First-principles data

* SrCp2 adsorbed on bare Cu(111), adsorbed as the whole molecule, 1.14 per square nanometre: r2SCAN+rVV10 minimum Sr-Cu distance between adsorbate Sr and surface Cu 3.03 angstrom, minimum C-Cu distance between adsorbate C and surface Cu 2.32 angstrom, largest change in d(Sr–C) from the free to the adsorbed molecule 0.206 angstrom, largest Δd(C-C) on adsorption -0.021 angstrom, largest change in d(C–H) from the free to the adsorbed molecule 0.019 angstrom
* electron-induced heterolytic cleavage CF3CHFCF3 → CF3CHFCF2⁺ + F⁻ in the gas phase, parent molecule: 1,1,1,2,3,3,3-heptafluoropropane: r2SCAN-D4//ωB97X-D3(BJ) (remark: not checked against measurements) thermochemical threshold E_th(0 K) 10.57 eV
* Si(001)-2×1 with all other surface sites capped by H, band of the antisymmetric C-H stretch of CH3 bonded to Ge (2 modes per cell) at the reacting site after the step SiH3CH3(g) → SiH3* + CH3* (at neighbouring atoms of two dimers in one row (bare Ge and bare Ge)), simulation cell of 2.4 nm²: PBEsol (remark: the product may have lower forms) intensity-weighted centroid of the harmonic frequencies 3061 cm-1
* CH3CHCHCH2* dissociation to CH2CHCHCH2* + H* at the (0001) surface of ruthenium: rev-vdW-DF2 (remark: this method missed its lab check) activation energy (E_a) relative to the adsorbed reactant state 0.25 eV
* isolated system of one neutral technetium atom and one neutral cadmium atom, lowest electronic state found, relative to the separated-atom limit: scalar-relativistic ωB97M-V (remark: not checked against measurements) pair potential V(r) at r = 2.4 Å 0.472 eV, pair potential V(r) at r = 2.6 Å 0.021 eV
* gaseous La(OMe)⁻, doublet, anion of: methoxolanthanum: ωB97X-D3(BJ) ZPE correction 1.090 eV, lowest normal-mode frequency (harmonic) 93 cm-1, highest harmonic frequency 3006 cm-1
* LiSr2Ge3 (No. 70), r2SCAN-relaxed structure, a < b < c: r2SCAN+SOC (remark: its Fermi surface is small, so slight doping could change this greatly) ballistic conductance per unit area across the (111) plane 0.0426 ×10¹⁵ S/m²
* clean Mo(110), reaction MoO2Cl2 → MoOCl2* + O* at a full inhibitor layer of thiophene (bound by thiophene → C4H4S*; 2.6 per nm²), supercell area 1.54 nm², p_gas = 10 Pa: transition-state theory on optB88-vdW//r2SCAN+rVV10 (remark: not checked against measurements; with estimated vibrations) Arrhenius activation energy E_a with the adsorbed state as initial state, T = 400 °C 0.95 eV, log10 of the forward rate constant from the adsorbed state (s⁻¹) at 400 °C 6.1, base-10 logarithm of the reverse rate coefficient in s⁻¹ at 400 °C 12.5, log10 of the forward turnover frequency in s⁻¹ at 400 °C, neglecting the reverse reaction 4.2
* monoclinic hafnium dioxide (No. 14), Co at an interstitial site, charge +1, spin 1, about Ci symmetry, nucleus: Hf with 7 O at 2.04 to 2.24 Å, 3.79 Å from the atom with the most spin, mean of 2 alike: r2SCAN on HSE06 geometries (remark: hardly checked against measurements for such a metal; the isotropic part lacks core polarization) isotropic hyperfine coupling constant of ¹⁷⁷Hf 0.17 MHz, ¹⁷⁷Hf dipolar HFC A_dip (A∥ = A_iso + 2A_dip) 0.16 MHz
* aqueous-phase scission of the gallium–phosphorus bond in Ga(OH)2(H2O)-PH2 (a molecular model for GaP) by the OH⁻ ion, 2 additional explicit water molecules, 1 M etchant, hydrolysis: ωB97M-V/SMD//B3LYP-D4 (remark: this method missed its lab check; the metal has fewer neighbors than in many solids, so may react far more easily than its film; the metal may hold too few waters; ωB97M-V's barriers on metals are below measured ones) ΔG‡ component at 25 °C from the electronic energy in vacuum 104.4 kJ mol⁻¹, continuum solvation contribution to ΔG‡ at 25 °C -8.1 kJ mol⁻¹, ΔZPE term of the free-energy barrier ΔG‡ at 25 °C -4.2 kJ mol⁻¹, thermal enthalpy correction to ΔG‡ (excluding ZPE) at 25 °C -1.4 kJ mol⁻¹, entropic barrier −TΔS‡ at 25 °C 3.5 kJ mol⁻¹
* O-terminated TiN(111) with 1 ML O on the sites of the next N layer and H on 1/3 of the O atoms, MoOCl4 adsorbed, supercell area of 0.93 nm²: r2SCAN+rVV10 (remark: includes a rearrangement of the surface) shift in the slab cell's dipole moment caused by adsorption (positive end towards vacuum counted as positive) -0.97 e Å, work function change upon adsorption 1.88 eV, zero-point correction to the adsorption energy, ΔE_ZPE 0.01 eV, entropy change upon adsorption within the harmonic approximation, T = 250 °C, p = 1 bar -195 J/(mol K)
* aqueous cleavage of the Si-H bond of Si(BH3⁻)(SiH3)(OH)-H (a cluster model of silicon with boron) by water, 3 further explicit waters, in pure water, an alternative to the lowest path found, dissociative path: DLPNO-CCSD(T)/CBS//B3LYP-D4 plus ωB97M-V/SMD solvation (remark: this method missed its lab check; rough, as a constrained structure stands in for a saddle) maximum Gibbs energy rise from the reactants or any minimum to a later transition state at 25 °C 163.7 kJ mol⁻¹